The (001) surface of NiSi in Pmmn (14.0 Å film) was studied in DFT (PBEsol), where its mean distance to the closest neighbouring atom equals 2.328 Å, its film thickness measured between the outermost atomic centers equals 12.55 Å and its shortest interatomic distance equals 2.320 Å.
A nanosheet of HfSeTe in #156 (4-layer-thick film) was studied in PBE+D3(BJ), where its mean distance to the closest neighbouring atom equals 2.734 Å, its distance between the outermost atomic planes equals 22.53 Å and its mean layer spacing equals 6.383 Å.
Within DFT (PBEsol), a (010)-oriented NiPdSi2 surface in #31 (5.4-Å-thick slab) is found to have a mean distance to the closest neighbouring atom of 2.332 Å, a film thickness measured between the outermost atomic centers of 4.225 Å and a shortest interatomic distance of 2.266 Å.
a (11-20)-oriented PtRb2C2 surface in #164 (8.2-Å-thick slab) was studied in DFT (r2SCAN), where its mean distance to the closest neighbouring atom equals 2.089 Å, its film thickness measured between the outermost atomic centers equals 5.312 Å and its shortest interatomic distance equals 1.269 Å.
Within DFT (PBEsol), a (10-10)-oriented Al3Pt2 surface in #164 (3.6-Å-thick slab) is found to have a mean distance to the closest neighbouring atom of 2.460 Å, a film thickness measured between the outermost atomic centers of 2.310 Å and a shortest interatomic distance of 2.440 Å.
The (10-10) surface of AuCdSn2 in P-3m1 (3.9 Å film) was studied in DFT (PBEsol), where its mean distance to the closest neighbouring atom equals 2.777 Å, its film thickness measured between the outermost atomic centers equals 2.249 Å and its shortest interatomic distance equals 2.769 Å.
a (11-20)-oriented Zn2CaAs2 surface in #164 (4.2-Å-thick slab) was studied in DFT (PBE), where its mean distance to the closest neighbouring atom equals 2.566 Å, its film thickness measured between the outermost atomic centers equals 2.445 Å and its shortest interatomic distance equals 2.472 Å.
a (11-20)-oriented SnLi2N2 surface in #164 (8.1-Å-thick slab) was studied in DFT (PBEsol), where its mean distance to the closest neighbouring atom equals 2.058 Å, its film thickness measured between the outermost atomic centers equals 6.888 Å and its shortest interatomic distance equals 1.982 Å.
a (10-10)-oriented ZrCe2O6 surface in #164 (13.2-Å-thick slab) was studied in DFT (PBE), where its mean distance to the closest neighbouring atom equals 2.165 Å, its film thickness measured between the outermost atomic centers equals 12.22 Å and its shortest interatomic distance equals 2.003 Å.
Within DFT (PBE), a (110)-oriented zincblende CuBr surface (6.1-Å-thick slab) is found to have a mean distance to the closest neighbouring atom of 2.377 Å, a film thickness measured between the outermost atomic centers of 4.636 Å and a shortest interatomic distance of 2.348 Å.
a (101)-oriented Ni2B surface in #140 (4.8-Å-thick slab) was studied in DFT (PBEsol), where its mean distance to the closest neighbouring atom equals 2.031 Å, its film thickness measured between the outermost atomic centers equals 3.494 Å and its shortest interatomic distance equals 2.026 Å.
Within DFT (PBE), the (010) surface of InGa5As6 in Cm (12.4 Å film) is found to have a mean distance to the closest neighbouring atom of 2.498 Å, a film thickness measured between the outermost atomic centers of 11.15 Å and a shortest interatomic distance of 2.467 Å.
Within DFT (PBEsol), a (11-20)-oriented YLaO3 surface in #156 (7.6-Å-thick slab) is found to have a mean distance to the closest neighbouring atom of 2.209 Å, a film thickness measured between the outermost atomic centers of 5.930 Å and a shortest interatomic distance of 2.133 Å.
A film with its surfaces parallel to the (11-20) planes of MoC (~7 Å thick, outermost C replaced by Ge) was studied in DFT (PBEsol), where its mean distance to the closest neighbouring atom equals 2.250 Å, its distance between the outermost atomic planes equals 7.251 Å and its separation between a replacement atom and the closest atom in the rest of the thin film equals 2.677 Å.
Within DFT (PBE), a (11-20)-oriented NbTaN2 surface in #187 (7.4-Å-thick slab) is found to have a mean distance to the closest neighbouring atom of 2.144 Å, a film thickness measured between the outermost atomic centers of 5.738 Å and a shortest interatomic distance of 2.048 Å.
Within DFT (r2SCAN), the (010) surface of HfZrO4 in Pc (15.1 Å film) is found to have a mean distance to the closest neighbouring atom of 2.061 Å, a film thickness measured between the outermost atomic centers of 14.33 Å and a shortest interatomic distance of 1.959 Å.